r²SCAN run on In₂Ba₆O (R3̄) finished: mean atomic volume = 40 Å^3/atom
HSE06+D3 run on PbAl₂Te (I4̄2d) finished: mean atomic volume = 30 Å^3/atom
r2SCAN+rVV10 run on GaAu₃Pd₄ (P4/mmm) finished: mean atomic volume = 16 Å^3/atom
r²SCAN run on Mo₁₃Nb₃ (R3̄m) finished: mean atomic volume = 16 Å^3/atom